Within r2SCAN+rVV10, triclinic C22H26CuF6N6O2Si (space group P-1) is found to have a magnetisation of 0.020 T. rhombohedral MgZn2Cr3O8 (space group R-3m) was studied in r2SCAN+U, where its magnetisation equals 0.65 T and its spin polarisation at Fermi level equals 100 %.